According to DFT (LDA), Cs$_{2}$K$_{4}$IBr$_{5}$ [Cmmm] has a calculated band gap of 3.60 eV.

At the DFT-PBEsol level, O-site H (HO) in pyrite IrO$_{2}$ (3.12% H substitution) shows a D(E) averaged from about 0.4 eV below to about 0.4 eV above E$_{F}$ of 0.581 states/eV per atom.